Computed values

| Compound | Space group | Case | Theory | Remark | E_form [eV per atom] |
|---|---|---|---|---|---|
| Mg3SnSTe3 | Cm | - | DFT-PBEsol | - | -0.77 |
| SrCaAg2As2 | P-3m1 | - | DFT-HSE06 | doubtful: it includes the strain energy of another functional's geometry | -0.87 |
| ScZn2Ga | P4/mmm | - | DFT-PBEsol | - | -0.40 |
| Nb4AlGeC2 | P-6m2 | - | optB86b-vdW | doubtful: it includes the strain energy of another functional's geometry | -0.60 |
| Y3ZnGa3Ge2 | P-62m | - | DFT-r2SCAN | - | -0.69 |
| RbLiZnO2 | C2/m | - | r2SCAN+D4 | - | -1.71 |
| Ti2PSe2 | R-3m | 2D sheet, layer number N = 1 | HSE06+D3(BJ) | doubtful: it includes the strain energy of another functional's geometry | -1.19 |
| Mg3Sc4Rh | P4/mmm | - | DFT-HSE06 | doubtful: it includes the strain energy of another functional's geometry | -0.34 |
| AuSn2Sb | R-3m | - | TM | doubtful: it includes the strain energy of another functional's geometry | -0.09 |
| Hf3Mo2Pd | Cmmm | - | r2SCAN+SOC | doubtful: it includes the strain energy of another functional's geometry | -0.28 |
| HfTiSi | P-62m | - | rev-vdW-DF2 | doubtful: it includes the strain energy of another functional's geometry | -0.80 |
| Mg2Pb3S3Se2 | R-3m | - | PET-MAD-S 1.6 (machine-learned potential) | - | -1.01 |
| NbFe2In | Fm-3m | - | MS-PBEl | doubtful: it includes the strain energy of another functional's geometry | -0.01 |
| Pt8CuAg | P4/m | - | MACE-MPA-0 (machine-learned potential) | - | -0.01 |
| SrBe2N2 | I4/mcm | - | DFT-PBEsol | - | -1.13 |
| YTe2 | P4/nmm | - | r2SCAN+SOC | doubtful: it includes the strain energy of another functional's geometry | -1.35 |